First-principles data

compound & case & functional & remark & result \\
\hline
clean (2 × 1) Si(001) surface & band of the Sn-H stretch of SnH3 bonded to Si (the higher in wavenumber of 2 such; one mode per cell) at the reacting site after the step SnH4(g) → SnH3* + H* (at the two atoms of one dimer (bare Si and bare Si)), 2.4 nm² cell & DFT-PBEsol & not checked against measurements; the product may have lower forms; rough, from few k-points & infrared intensity per cell, sum of the two in-plane polarizations 22 km/mol \\
α-cristobalite SiO2(101) with 4.9 single silanols per nm² & band of the antisymmetric Si-C stretch of CH3 bonded to Si (mixed with the skeletal bend at Si bonded to two C, Cl and O; rock of CH3 bonded to Si; one mode per cell) at the reacting site after the step O-H* + SiMe3Cl → O-SiMe2Cl* + CH4, 1.6 nm² cell & r2SCAN+rVV10 & not checked against measurements; the product may have lower forms & IR intensity per cell with the field normal to the surface 1.7 km/mol \\